Calculated properties

HSE06 + one-dimensional multiphonon theory gives an iridium-for-hafnium substitution (IrHf) in monoclinic HfO2 (μ_tot(q = -1) = 0 μB, μ_tot(q = -2) = 1 μB) (remark: a lower electronic state was found; one charge is never the lowest (negative U); the carrier changes its orbital on the way; one vibration describes it poorly; the host also self-traps holes; from an extrapolated curve; other routes probably dominate; such values missed their lab check badly, and real capture can be far faster) a direct multiphonon capture cross-section at 300 K (hole capture at charge -2) of 7.6e-24 cm², a direct multiphonon capture cross-section at 150 K (hole capture at charge -2) of 1.6e-24 cm², a direct multiphonon capture cross-section at 450 K (hole capture at charge -2) of 4.7e-23 cm², a direct multiphonon capture coefficient at 300 K (hole capture at charge -2) of 5e-17 cm³/s and an activation energy of the capture cross-section near 300 K (hole capture at charge -2) of 0.09 eV.
HISS + one-dimensional multiphonon theory with HSE06 coupling predicts that a silicon monovacancy (VSi) in β-Si3N4 (No. 176) (μ_tot(q = -1) = 1 μB, μ_tot(q = -2) = 0 μB) (remark: from an extrapolated curve; other routes probably dominate; such values missed their lab check badly, and real capture can be far faster) has a direct multiphonon capture cross-section at 300 K (hole capture at charge -2) of 2.1e-15 cm².